First-principles data

compound & space group & system & method & atomic volume [Å3/atom] \\
\hline
orthorhombic NbP2Se7 & Pmc21, orthorhombic & - & r2SCAN+rVV10 & 26.3 \\
monoclinic TaNbOs8 & P21/m, monoclinic & no spin & r²SCAN & 14.9 \\